Q: What does GGA-PBEsol give for rhombohedral Al<sub>3</sub>In<sub>4</sub>Sb<sub>2</sub>As<sub>5</sub> (R3m) (-2.4% (10-10) biaxial strain, out-of-plane dimension fixed)?
A: The strain energy is 13.81 meV/atom and the average in-plane stress (tensile positive) is -3.527 GPa.

Task: estimate the GGA-PBEsol result for rhombohedral RuLaBa2O6 (R-3, No. 148) (+3% axial strain along [0001] at fixed cross-section) (remark: doubtful: two programs disagree under PBEsol).
Answer: strain energy 6.570 meV/atom

Task: estimate the EAM (force field) result for Pt2PdFe9 (P4/mmm) (-0.5% uniaxial strain along [001]).
Answer: strain energy 0.004 meV/atom and uniaxial stress σ (positive in tension) -0.023 GPa

Task: estimate the MACE-MPA-0 (machine-learned potential) result for tetragonal Ca-La-Zn compound CaLaZn (I4mm) (uniaxial strain ∥ [100]: +1.6%, transverse dimensions constant).
Answer: strain energy 1.298 meV/atom and uniaxial stress σ (positive in tension) 0.831 GPa

Q: What does PET-MAD-S 1.6+D3(BJ) (machine-learned potential) give for rhombohedral indium vanadium oxide In<sub>3</sub>VO<sub>7</sub> (R3m) (ε<sub>biax</sub> = +2% in the (0001) plane)?
A: The strain energy is 2.579 meV/atom and the average in-plane stress (tensile positive) is 1.449 GPa.

Q: What does optPBE-vdW give for trigonal Ga<sub>8</sub>P<sub>4</sub>As<sub>3</sub>Sb (P3m1) (+1% [11-20] uniaxial strain)?
A: The strain energy is 0.715 meV/atom and the uniaxial stress σ (positive in tension) is 1.043 GPa.

Q: What does CHGNet 0.3.0+D3(BJ) (machine-learned potential) give for C6H4ClNO (P21) (+2% biaxial strain in the (100) plane, other dimensions held) (remark: doubtful: it relaxed to a cell whose proportions differ from the given one's by over 8%)?
A: The strain energy is 0.720 meV/atom and the average in-plane stress (tensile positive) is 0.507 GPa.

Task: estimate the PET-OMat-S (machine-learned potential) result for hexagonal titanium aluminum carbide Ti<sub>3</sub>AlC<sub>2</sub> (P6<sub>3</sub>/mmc) (shear strain of +3% between the [1-100] and [0001] directions).
Answer: strain energy 4.058 meV/atom and stress in shear 3.363 GPa